Mg5TiIr6, (001)-cut slab, about 13 Å thick ({110} on the underlying cubic axes), with Zn for the outermost Mg
functional: HSE06
average DOS within approximately ±0.2 eV of the Fermi level: 0.283 states/eV per atom

Ta6NbCo6(10-11) surface (#166), 12.6 Å film
functional: r²SCAN
average DOS within approximately ±0.2 eV of the Fermi level: 1.116 states/eV per atom

Fe3Sn, (10-10) film, about 9 Å thick
functional: HSE06
average DOS within approximately ±0.2 eV of the Fermi level: 0.266 states/eV per atom
spin polarization around the Fermi energy: -27.88 %
highest spin moment of any atom: 3.044 μ_B

VSiSb (#129)
functional: r2SCAN+SOC
average DOS within approximately ±0.2 eV of the Fermi level: 0.200 states/eV per atom

AgCu3(100) surface (#129), 8.2 Å film
functional: r²SCAN
average DOS within approximately ±0.2 eV of the Fermi level: 0.317 states/eV per atom

Sc3NiZn2 (Cmmm), (010) surface, 6.9 Å film
functional: rVV10
average DOS within approximately ±0.2 eV of the Fermi level: 1.274 states/eV per atom

Pd5Au4Bi (P4/mmm)
functional: HSE06
average DOS within approximately ±0.2 eV of the Fermi level: 0.256 states/eV per atom

ScTiIrNi (F-43m), (110) surface, 10.9 Å film
functional: r²SCAN
average DOS within approximately ±0.2 eV of the Fermi level: 0.737 states/eV per atom